First-principles data

We ran r²SCAN on CdMgS3Zn in P6_3mc and found that its computed band gap is 2.3 eV.
We ran PBEsol+D3 on Cd3Se5TeZn3 in P3m1 and found that its V/N is 26 Å³/atom.